## ScGe(010) [Cmcm]/TaN(100) [Fm-3m] interface
r2SCAN+rVV10 results
work per unit area to separate the interface into two free surfaces: 1.88 J m⁻²
shortest interfacial contact distance: 2.12 Å
contact potential difference: -0.0744 eV